## SnGe5Se2Te4 [Cm], +1% uniaxial strain along [001]
DFT-LDA results
hole mass (harmonic mean over directions): 0.138 m_e
energy relative to the unstrained cell: 0.872 meV/atom
uniaxial stress, positive in tension: 1.083 GPa

## Ga5ScN6 [R3], on the lattice of Ga5AlN6
GGA-PBEsol results
mean distance to the nearest neighbour: 1.923 Å
mean distance from the Sc site to its 4 nearest neighbours: 2.033 Å

## LaIr3Ge2 [P6/mmm]
r2SCAN+rVV10 results
density of states within about 0.2 eV of the Fermi level: 0.304 states/eV per atom

## InB3N4 [P-43m]
PET-OMat-S (machine-learned potential) results
shear modulus (Hill average): 119.8 GPa
Young's modulus (Hill average): 310.5 GPa
elastic constant C11: 410.1 GPa
elastic constant C12: 176.0 GPa
elastic constant C44: 121.6 GPa
Poisson's ratio (Hill average): 0.296

## BaAg2S2 [P-3m1]
GGA-PBEsol results
remark: doubtful
static dielectric constant: 15

## In2GaAlO6 [P-6m2]
vdW-DF-C09 results
calculated smallest direct gap: 1.780 eV

## PdNi3In2 [P-6m2]
GGA-PBEsol results
density of states within about 0.2 eV of the Fermi level: 0.861 states/eV per atom

## Al6MoO12 [R-3]
GGA-PBEsol results
calculated band gap: 2.5 eV

## ordered Ba0.5Sr0.5HfO3 [P4/mmm], +3% biaxial strain in the (001) plane
GGA-PBEsol results
calculated band gap: 3.4 eV

## Lu2GeSiO7 [Pm]
SevenNet-0 (machine-learned potential) results
lowest optical phonon at the zone centre (negative if imaginary): 75.49 cm⁻¹

## β-quartz SiO2, +2% uniaxial strain along [0001]
r2SCAN meta-GGA results
remark: doubtful
hole mass (harmonic mean over directions): 2.555 m_e

## LuOs2Si2 [I4/mmm], -1.5% biaxial strain in the (100) plane
GGA-PBEsol results
volume: 16 Å³/atom